[r2SCAN+rVV10] the (10-10) surface of hexagonal (P-3m1) La2O3, bare, lowest termination found (remark: not checked against measurements): γ_surf = 1.65 J/m2